Computed values

When hexagonal PdZrP in P-62m, no. 189 is calculated with r²SCAN, the number of electrons in occupied 4d states per Zr atom is 3.2, the zirconium 4d band centre (filled states only, Fermi level at zero) is -3.06 eV, the number of electrons in occupied 4d states per Pd atom is 9.1, the palladium 4d band centre (filled states only, Fermi level at zero) is -4.28 eV, the number of electrons in occupied 3p states per P atom is 3.7 and the phosphorus 3p band centre (filled states only, Fermi level at zero) is -4.89 eV.
We ran r²SCAN on orthorhombic Ga9Au2Y3 in Immm, no. 71 and found that its number of electrons in occupied 4d states per Y atom is 2.2, its yttrium 4d band centre (filled states only, Fermi level at zero) is -2.64 eV, its number of electrons in occupied 5d states per Au atom is 9.5, its gold 5d band centre (filled states only, Fermi level at zero) is -5.69 eV, its number of electrons in occupied 4s states per Ga atom is 1.1 and its gallium 4s band centre (filled states only, Fermi level at zero) is -7.04 eV.
We ran r²SCAN on orthorhombic Al3GaSc3 in Imm2, no. 44 and found that its number of electrons in occupied 3d states per Sc atom is 1.9, its scandium 3d band centre (filled states only, Fermi level at zero) is -1.47 eV, its number of electrons in occupied 4s states per Ga atom is 1.0, its gallium 4s band centre (filled states only, Fermi level at zero) is -7.15 eV, its number of electrons in occupied 4p states per Ga atom is 2.4 and its gallium 4p band centre (filled states only, Fermi level at zero) is -3.19 eV.
When triclinic Cr2Se3 in P-1, no. 2 is calculated with r²SCAN, the number of electrons in occupied 3d states per Cr atom is 4.8, the chromium 3d band centre (filled states only, Fermi level at zero) is -2.37 eV, the number of electrons in occupied 4p states per Se atom is 4.6 and the selenium 4p band centre (filled states only, Fermi level at zero) is -3.13 eV.
When tetragonal Ni4CBi2 in I4/mmm, no. 139 is calculated with r²SCAN, the number of electrons in occupied 3d states per Ni atom is 8.8, the nickel 3d band centre (filled states only, Fermi level at zero) is -2.03 eV, the number of electrons in occupied 2p states per C atom is 3.5, the carbon 2p band centre (filled states only, Fermi level at zero) is -5.94 eV, the number of electrons in occupied 6s states per Bi atom is 1.9 and the bismuth 6s band centre (filled states only, Fermi level at zero) is -11.28 eV.
We ran r²SCAN+rVV10 on tetragonal CeCs2S2Br2 in I4/mmm, no. 139 and found that its number of electrons in occupied 5p states per Cs atom is 6.0, its Cs 5p-band center vs. VBM (occupied states) is -7.80 eV, its number of electrons in occupied 5d states per Ce atom is 2.2, its number of electrons in occupied 4f states per Ce atom is 1.0, its Ce 4f-band center vs. VBM (occupied states) is -1.36 eV and its number of electrons in occupied 3p states per S atom is 4.6.
We ran r²SCAN on orthorhombic InCu3Y4 in Pmm2, no. 25 and found that its number of electrons in occupied 5p states per In atom is 2.6 and its indium 5p band centre (filled states only, Fermi level at zero) is -1.88 eV.
When orthorhombic SrSe3 in Aea2, no. 41 is calculated with r²SCAN+rVV10, the number of electrons in occupied 4p states per Se atom is 4.5 and the Se 4p-band center vs. VBM (occupied states) is -3.37 eV.
We ran r²SCAN+rVV10 on orthorhombic GeAsTe in Pnna, no. 52 and found that its number of electrons in occupied 4s states per Ge atom is 1.4, its Ge 4s-band center vs. VBM (occupied states) is -8.97 eV, its number of electrons in occupied 4p states per Ge atom is 2.5, its number of electrons in occupied 4s states per As atom is 1.7, its As 4s-band center vs. VBM (occupied states) is -10.25 eV and its number of electrons in occupied 4p states per As atom is 3.3.
When tetragonal Fe2ScB2C in I4/mmm, no. 139 is calculated with r²SCAN, the number of electrons in occupied 2p states per C atom is 3.4 and the carbon 2p band centre (filled states only, Fermi level at zero) is -5.10 eV.
We ran r²SCAN on monoclinic ReCs5O6 in C2/m, no. 12 and found that its number of electrons in occupied 5p states per Cs atom is 5.9, its Cs 5p-band center vs. VBM (occupied states) is -7.91 eV, its number of electrons in occupied 5d states per Re atom is 3.9, its Re 5d-band center vs. VBM (occupied states) is -4.07 eV, its number of electrons in occupied 2p states per O atom is 5.1 and its O 2p-band center vs. VBM (occupied states) is -1.60 eV.
When tetragonal RhVMg in I4/mmm, no. 139 is calculated with r²SCAN, the number of electrons in occupied 3d states per V atom is 3.9, the vanadium 3d band centre (filled states only, Fermi level at zero) is -2.34 eV, the number of electrons in occupied 4d states per Rh atom is 8.5 and the rhodium 4d band centre (filled states only, Fermi level at zero) is -3.30 eV.
We ran r²SCAN on monoclinic Sn2Ni2TiZr in Pm, no. 6 and found that its number of electrons in occupied 4d states per Zr atom is 3.1, its Zr 4d-band center vs. VBM (occupied states) is -2.00 eV, its number of electrons in occupied 3d states per Ti atom is 2.9, its Ti 3d-band center vs. VBM (occupied states) is -1.46 eV, its number of electrons in occupied 3d states per Ni atom is 8.8 and its Ni 3d-band center vs. VBM (occupied states) is -2.07 eV.
We ran r²SCAN on TaCoCuAl in F-43m and found that its number of electrons in occupied 3p states per Al atom is 2.7 and its aluminum 3p band centre (filled states only, Fermi level at zero) is -3.85 eV.
We ran r²SCAN+U on monoclinic Cr2MgCuBa2F14 in C2/c, no. 15 and found that its number of electrons in occupied 2p states per F atom is 5.7 and its F 2p-band center vs. VBM (occupied states) is -3.60 eV.
When Bi3InS6 in R3m is calculated with r²SCAN+rVV10, the number of electrons in occupied 6s states per Bi atom is 2.0, the Bi 6s-band center vs. VBM (occupied states) is -10.11 eV, the number of electrons in occupied 6p states per Bi atom is 2.2, the number of electrons in occupied 5s states per In atom is 1.0, the In 5s-band center vs. VBM (occupied states) is -5.93 eV and the number of electrons in occupied 5p states per In atom is 1.5.